{"compound": "delafossite AgInO2", "space_group": "R-3m", "method": "DFT (r2SCAN)", "density [g/cm³]": 7.17, "energy above competing phases [meV/atom]": -31, "cohesive energy [eV/atom]": 3.98}
{"compound": "TlTaCl6", "space_group": "C2/c", "method": "rev-vdW-DF2", "formation energy [eV per atom]": -1.47}
{"compound": "orthorhombic BePO2F3", "space_group": "No. 24", "method": "DFT (r2SCAN)", "net magnetic moment [μB per atom]": 0.00}
{"compound": "NaLi2AgS2", "space_group": "Ibam", "method": "DFT (PBE)", "density [g/cm³]": 3.00, "cohesive energy [eV/atom]": 3.15}
{"compound": "BaMo(PO4)2", "space_group": "C2/m", "method": "r2SCAN+U", "swelling on filling with Li [%]": 1.2, "mean voltage on filling with Li [V]": 2.95, "mean binding energy of Li in the voids [eV per atom]": 2.95, "energy above rivals once filled with Li [meV per atom]": -9, "mean voltage of filling it with Li [V]": 2.95}
{"compound": "TmNiBi", "space_group": "F-43m", "method": "DFT (r2SCAN)", "formation energy [eV per atom]": -0.75}
{"compound": "monoclinic Co2FeCl7", "space_group": "No. 12", "method": "r2SCAN+U", "volume [Å³ per atom]": 23.1}
{"compound": "monoclinic Tl2SbF5", "space_group": "No. 8", "method": "PBE0", "volume [Å³ per atom]": 20.2}
{"compound": "tetragonal MnVO4", "space_group": "No. 119", "method": "r2SCAN+U", "volume [Å³ per atom]": 10.7}
{"compound": "orthorhombic CuMg2CrSe4", "space_group": "No. 65", "method": "r2SCAN+rVV10", "largest atomic moment [μB]": 3.15, "magnetisation [T]": 0.00, "lead of parallel spins over the best other order [meV per magnetic atom]": -20}
{"compound": "monoclinic Cs5TlTe2S", "space_group": "No. 6", "method": "optB86b-vdW", "net magnetic moment [μB per atom]": 0.00}
{"compound": "orthorhombic LiMnPO4", "space_group": "No. 63", "method": "DFT (PBE)", "density [g/cm³]": 3.48, "energy above competing phases [meV/atom]": 23, "cohesive energy [eV/atom]": 5.14, "expt.": "LiMnPO4 (Pnma): density = 3.4 g/cm³ (theoretical (crystallographic) density)"}
{"compound": "FeVO3", "space_group": "R-3", "system": "element: V", "method": "PBEsol+U+V (U and V by linear response)", "largest moment of an atom by PBEsol+U+V [μB]": 3.86}
{"compound": "tetragonal Li3Pt2Cu3Au4", "space_group": "No. 123", "method": "DFT (r2SCAN)", "formation energy [eV per atom]": -0.35}
{"compound": "monoclinic Rb3Co2O5", "space_group": "No. 11", "method": "r2SCAN+U", "formation energy [eV per atom]": -1.38}
{"compound": "orthorhombic Rb2FeTe2", "space_group": "No. 72", "method": "DFT (r2SCAN)", "volume [Å³ per atom]": 38.5}